Q: What does r²SCAN give for a Zn atom (neighbours O at 1.95, 1.97, 2.00 and 2.04 Å; nearest metal Ga at 3.04 Å; 2.01 Å from the defect) at an O vacancy (charge +2; the missing O was bonded to 2 Ga and 1 Zn; nearest metals Ga at 1.6 Å, Ga at 2.0 Å, Zn at 2.0 Å, Zn at 3.0 Å and Zn at 3.4 Å) in gallium zinc oxide (amorphous, 1 Ga per 1 Zn) (remark: such values missed their lab check; a learned potential made the glass; includes a lasting rearrangement of the glass)?
A: The quadrupole coupling C_Q of ⁶⁷Zn is -16.9 MHz and the field-gradient asymmetry η is 0.27.

Q: What does r²SCAN give for a Zn atom (bonded to 4 O at 1.90 to 2.09 Å) in gallium zinc oxide (amorphous, 1 Ga per 2 Zn) (undefected host, quenched structure no. 3) (remark: such values missed their lab check; a learned potential made the glass)?
A: The quadrupole coupling C_Q of ⁶⁷Zn is 18.3 MHz and the field-gradient asymmetry η is 0.62.

Task: estimate the LAK on r2SCAN geometries result for a Zn atom (bonded to 4 O; 3.33 Å from the defect) at an O vacancy with one H 2.0 Å away (charge -1; as H on metal; the missing O was bonded to 3 In and 1 Zn; the metals nearest to the vacant site are Zn at 1.5 Å, In at 2.0 Å, In at 2.3 Å, In at 2.8 Å and In at 3.0 Å) in indium zinc oxide (amorphous, 1 In per 1 Zn) (remark: such values missed their lab check; a learned potential made the glass; it may ionize in a larger cell; metals trap two of the electrons, and in HSE06 such forms are almost never as stable as charge +1).
Answer: quadrupole coupling C_Q of ⁶⁷Zn -17.2 MHz

Task: estimate the LAK on r2SCAN geometries result for a Zn atom (bonded to 3 O and 1 H; to 4 O without the defect; 1.75 Å from the defect) at interstitial H (charge -1; as H on metal; nearest metals Zn at 1.6 Å, Zn at 1.8 Å, Zn at 2.9 Å, In at 2.9 Å and In at 3.1 Å) in indium zinc oxide (amorphous, 2 In per 1 Zn) (remark: such values missed their lab check; a learned potential made the glass; usually not the lowest form at this charge).
Answer: quadrupole coupling C_Q of ⁶⁷Zn -13.8 MHz

Q: What does LAK on r2SCAN geometries give for a Zn atom (bonded to 4 O; 3.90 Å from the defect) at an O vacancy holding one H (charge +1; as H on metal; the missing O was bonded to 4 Zn; nearest metals Zn at 1.9 Å, Zn at 2.0 Å, Zn at 2.1 Å, Zn at 2.1 Å and Zn at 3.5 Å) in amorphous In-Zn oxide (In:Zn = 1:5) (remark: such values missed their lab check; a learned potential made the glass)?
A: The quadrupole coupling C_Q of ⁶⁷Zn is -23.8 MHz.

Task: estimate the HSE06 on r2SCAN geometries result for a Zn atom (bonded to 4 O at 1.98 to 2.01 Å) in amorphous In-Ga-Zn oxide (In:Ga:Zn = 1:2:1) (defect-free, quenched sample 6) (remark: such values missed their lab check; a learned potential made the glass).
Answer: quadrupole coupling C_Q of ⁶⁷Zn 26.2 MHz

Task: estimate the LAK on r2SCAN geometries result for a Zn atom (neighbours O at 1.83, 1.91 and 2.05 Å; nearest metal Ga at 3.13 Å; 2.4 Å from the defect) at an O vacancy (charge +2; the missing O was bonded to 2 In, 1 Ga and 1 Zn; nearest metals In at 2.3 Å, In at 2.3 Å, Ga at 2.3 Å, Zn at 2.4 Å and Ga at 3.6 Å) in amorphous 3:2:1 indium-gallium-zinc oxide (remark: such values missed their lab check; a learned potential made the glass; includes a lasting rearrangement of the glass; the sign means little, as η is near 1).
Answer: quadrupole coupling C_Q of ⁶⁷Zn 49.2 MHz and field-gradient asymmetry η 0.85

Q: What does LAK on r2SCAN geometries give for a Zn atom (bonded to 4 O; 3.89 Å from the defect) at an O vacancy holding one H (charge +1; as H on metal; the missing O was bonded to 1 In and 3 Zn; nearest metals Zn at 1.8 Å, In at 2.1 Å, Zn at 2.5 Å, Zn at 2.6 Å and Zn at 2.9 Å) in indium zinc oxide (amorphous, 1 In per 3 Zn) (remark: such values missed their lab check; a learned potential made the glass)?
A: The quadrupole coupling C_Q of ⁶⁷Zn is 14.9 MHz.

Q: What does LAK on r2SCAN geometries give for a Zn atom (bonded to 4 O; 3.51 Å from the defect) at interstitial H (charge -1; as a hydroxyl; nearest metals Zn at 2.3 Å, Zn at 2.3 Å, Ga at 2.4 Å, Zn at 2.4 Å and Zn at 2.6 Å) in gallium zinc oxide (amorphous, 1 Ga per 5 Zn) (remark: such values missed their lab check; a learned potential made the glass; it may ionize in a larger cell; metals trap two of the electrons, and in HSE06 such forms are almost never as stable as charge +1)?
A: The quadrupole coupling C_Q of ⁶⁷Zn is 16.4 MHz.

Task: estimate the LAK on r2SCAN geometries result for a Zn atom (bonded to 4 O; to 5 O without the defect; 2.57 Å from the defect) at an O vacancy with one H 3.6 Å away (charge -1; as H on metal; the missing O was bonded to 2 In and 1 Zn; the metals nearest to the vacant site are In at 1.6 Å, In at 2.1 Å, In at 2.2 Å, Zn at 2.6 Å and Zn at 3.1 Å) in amorphous In-Ga-Zn oxide (In:Ga:Zn = 3:1:1) (remark: such values missed their lab check; a learned potential made the glass; it may ionize in a larger cell; metals trap two of the electrons, and in HSE06 such forms are almost never as stable as charge +1; the sign means little, as η is near 1).
Answer: quadrupole coupling C_Q of ⁶⁷Zn -23.6 MHz

Q: What does LAK on r2SCAN geometries give for a Zn atom (bonded to 4 O; 3.34 Å from the defect) at interstitial H (charge -1; as H on metal; nearest metals In at 1.8 Å, Zn at 1.9 Å, Zn at 2.1 Å, In at 2.9 Å and In at 2.9 Å) in indium zinc oxide (amorphous, 1 In per 2 Zn) (remark: such values missed their lab check; a learned potential made the glass; usually not the lowest form at this charge; the sign means little, as η is near 1)?
A: The quadrupole coupling C_Q of ⁶⁷Zn is 13.7 MHz.

Q: What does HSE06 on r2SCAN geometries give for a Zn atom (bonded to 4 O at 1.96 to 2.08 Å) in amorphous 5:1:3 indium-gallium-zinc oxide (undefected host, quenched structure no. 5) (remark: such values missed their lab check; a learned potential made the glass)?
A: The quadrupole coupling C_Q of ⁶⁷Zn is -9.1 MHz.

Task: estimate the HSE06 on r2SCAN geometries result for a Zn atom (bonded to 4 O; 3.88 Å from the defect) at interstitial H (charge +1; as a hydroxyl; nearest metals Zn at 2.4 Å, Ga at 2.4 Å, Zn at 2.6 Å, In at 2.7 Å and Ga at 2.8 Å) in amorphous In-Ga-Zn oxide (In:Ga:Zn = 1:1:4) (remark: such values missed their lab check; a learned potential made the glass; includes a lasting rearrangement of the glass).
Answer: quadrupole coupling C_Q of ⁶⁷Zn -17.8 MHz

Q: What does HSE06 on r2SCAN geometries give for a Zn atom (bonded to 4 O at 1.94 to 2.03 Å) in amorphous 2:1:2 indium-gallium-zinc oxide (undefected host, quenched structure no. 5) (remark: such values missed their lab check; a learned potential made the glass)?
A: The quadrupole coupling C_Q of ⁶⁷Zn is 26.4 MHz.

Q: What does LAK on r2SCAN geometries give for a Zn atom (bonded to 4 O; 2.63 Å from the defect) at an O vacancy with one H 3.5 Å away (charge -1; as H on metal; the missing O was bonded to 2 Ga and 1 Zn; the metals nearest to the vacant site are Ga at 1.3 Å, Ga at 1.8 Å, Zn at 2.1 Å, Ga at 3.2 Å and Ga at 3.5 Å) in gallium zinc oxide (amorphous, 2 Ga per 1 Zn) (remark: such values missed their lab check; a learned potential made the glass; metals trap two of the electrons)?
A: The quadrupole coupling C_Q of ⁶⁷Zn is 28.9 MHz.

Q: What does LAK on r2SCAN geometries give for a Zn atom (bonded to 3 O and 1 H; to 3 O without the defect; 1.68 Å from the defect) at two interstitial H from a split H2 (charge 0; as one H on metal and a hydroxyl; the metals nearest to either H are Zn at 1.7 Å, Zn at 1.7 Å, Zn at 2.3 Å, Ga at 2.4 Å and Ga at 2.6 Å) in low-density a-InGaZnO<sub>4</sub> model with ρ = 5.53 g·cm⁻³ (remark: such values missed their lab check; a learned potential made the glass)?
A: The quadrupole coupling C_Q of ⁶⁷Zn is -10.5 MHz.